RPBE run on C15 ZrV2 in #227, neutral vanadium-on-Zr antisite defect, 24-atom host supercell (remark: doubtful) finished: density of states within about 0.4 eV of the Fermi level = 1.735 states/eV per atom
PBE run on R8 germanium in #148 finished: density of states within about 0.4 eV of the Fermi level = 0.164 states/eV per atom
r²SCAN+SOC run on yttrium dialuminide (YAl2) in #227, Lu substituting for Y, 1/8 substitution (remark: doubtful) finished: density of states within about 0.4 eV of the Fermi level = 0.452 states/eV per atom
revPBE run on Ta2NbN3 in P3 finished: density of states within about 0.4 eV of the Fermi level = 0.114 states/eV per atom